Task: estimate the DFT (r2SCAN) result for the ZrMg2O4(010) surface (C2/m) (5.0 Å thick film).
Answer: CBM depth below vacuum 2.92 eV

Q: What does DFT-PBEsol give for the ullmannite-type IrSbSe(001) surface (12.4 Å thick film)?
A: The CBM depth below vacuum is 4.63 eV.

Q: What does TASK give for a sheet of ScTl5S4 (C2/m) (2 layers)?
A: The CBM depth below vacuum is 2.86 eV.

Task: estimate the r2SCAN+rVV10 result for the ZnLaPO(100) surface (P4/nmm) (8.0 Å thick film).
Answer: CBM depth below vacuum 2.54 eV

Q: What does r2SCAN+D3(BJ) give for the (010) surface of GaAl4PAs4 (Imm2) (10.0 Å film)?
A: The CBM depth below vacuum is 4.36 eV.

Task: estimate the DFT (LDA) result for a sheet of Sn3PtS8 (P2/m) (1 layer).
Answer: CBM depth below vacuum 4.96 eV

Q: What does hybrid DFT (HSE06) give for the ordered ZnSe0.4Te0.6(100) surface (Imm2) (6.3 Å thick film)?
A: The CBM depth below vacuum is 3.30 eV.

Task: estimate the r2SCAN+D3(BJ) result for an ultrathin sheet of ordered PtS1.5Se0.5.
Answer: CBM depth below vacuum 4.55 eV